DFT results

monoclinic VPtSe4 (C2/m, no. 12); vdW-DF-cx; magnetization M 0.20 Bohr magnetons per atom